DFT results

| formula | space group | system | functional | remark | result |
|---|---|---|---|---|---|
| diamond (carbon) | - | nearest-neighbor N_C–H_i pair | DFT-HSE06 | shallow levels aren't counted | highest stable charge state 1 e; min. stable charge state 0 e |
| ZrFeP | Pnma | (101) surface, ending in ZrP over Zr | DFT-r2SCAN | - | surface energy 2.05 J m⁻² |